DFT results

trigonal SnSi3O8 [P3], at 1.5 GPa | LAK | mean electron effective mass: 0.66 m_e
monoclinic MgZnO2 [C2/m], +3% biaxial strain in the (001) plane | r2SCAN meta-GGA | mean electron effective mass: 0.28 m_e